First-principles data

crystal  system  method  remark  initial-state O 1s binding-energy shift (relative to its element's mean in the defect-free film) [eV]  initial-state O 1s binding-energy shift (relative to the same atom without the defect) [eV]
glassy InGaZnO4  O atom (of a hydroxyl; neighbours In at 2.18 Å (which has 5 O), In at 2.23 Å (6 O), In at 2.52 Å (6 O); H at 0.970 Å; 0.97 Å from the defect) at interstitial H (charge +1; as a hydroxyl; nearest metals In at 2.6 Å, In at 2.6 Å, In at 2.8 Å, Ga at 3.3 Å and In at 3.3 Å)  r2SCAN meta-GGA  not checked against measurements; a learned potential made the glass; without the cell's charged background, about 0.2 eV higher per unit of positive charge; with the core hole its sign may differ  1.15  1.87
amorphous indium gallium zinc oxide with an atomic ratio of In:Ga:Zn = 4:2:3  O atom (bonded to 2 Ga and 1 Zn; 3.81 Å from the defect) at interstitial H (charge -1; as a hydroxyl; nearest metals Ga at 2.2 Å, Zn at 2.2 Å, Ga at 2.5 Å, Zn at 2.6 Å and In at 3.1 Å)  r2SCAN meta-GGA  not checked against measurements; a learned potential made the glass; metals trap two of the electrons, and in HSE06 such forms are almost never as stable as charge +1; includes a lasting rearrangement of the glass; without the cell's charged background, about 0.2 eV higher per unit of positive charge; with the core hole its sign may differ  -0.25  -0.66